optB86b-vdW gives Ge₃Sn (space group No. 187) (remark: doubtful: it includes the strain energy of another functional's geometry) a formation energy of 0.05 eV/atom.
r2SCAN predicts that Ag3TaS2Te2 (space group C2) has a transverse speed of sound in a polycrystal of 1.214 km/s and an elastic Debye temperature of 135.7 K.
r2SCAN predicts that Ge₂Si (space group No. 119) (sheared by +4.5% between the [001] and [110] axes) has a mean distance to the nearest neighbour of 2.393 Å, a shortest distance from Si to its first shell of neighbours of 2.386 Å and a longest distance from Si to its first shell of neighbours of 2.428 Å.
r2SCAN predicts that Ca2SnSe3 (space group Immm) has a volume of 26.8 Å³/atom.
LDA gives Ir4PdPt3 (space group I4/mmm) (remark: doubtful: it includes the strain energy of another functional's geometry) a formation energy of 0.12 eV/atom.
HISS predicts that Hf2PbAs3 (space group P-4m2) has a volume of 20.6 Å³/atom.
LAK predicts that MgCu₂SnSe₄ (space group No. 111) (remark: doubtful: it includes the strain energy of another functional's geometry) has a formation energy of -0.62 eV/atom.
r2SCAN predicts that CaInO₆I (space group No. 149) has a density of 5.114 g/cm³, a mean distance to the nearest neighbour of 1.975 Å, a lattice constant a of 5.357 Å, a lattice constant c of 4.937 Å and a mean distance from the Ca site to its 6 nearest neighbours of 2.402 Å.